{"compound": "hexagonal SrNiO3", "space_group": "P63/mmc", "method": "r²SCAN+U", "theoretical band gap [eV]": 1.76}